r²SCAN (our DFT code, on VASP's structure) gives the boron dopant replacing silicon at site 2 of atomic plane 5 (coordinated by 4 Si) at the interface between silicon and amorphous Ti₀.₅₀Si₀.₅₀, sample 10 a segregation energy from the bulk of -0.32 eV and a shift of the electron barrier of 1.095 eV. HSE06 with spin–orbit coupling predicts that the arsenic dopant replacing silicon at site 1 of atomic plane 2 (coordinated by 4 Si) at the interface between silicon and amorphous Ti₀.₅₀Si₀.₅₀, sample 14 has a segregation energy from the bulk of -0.72 eV and a shift of the electron barrier of -0.100 eV. HSE06 with spin–orbit coupling predicts that the a-Ti₀.₅₀(Si,Ge)0.50/Si₀.₅Ge₀.₅ junction (sample 6) with one Ge atom of the amorphous film (site 6, next to 5 Ti and 2 Si) replaced by P has a segregation energy from the bulk of -1.34 eV and a shift of the electron barrier of -0.018 eV. HSE06 with spin–orbit coupling predicts that the P-doped a-Ti₀.₃₃Si₀.₆₇/Si contact (sample 1, dopant on Si site 12 in the film, coordination 4 Ti + 4 Si) has a segregation energy from the bulk of -0.75 eV and a shift of the electron barrier of 0.06 eV.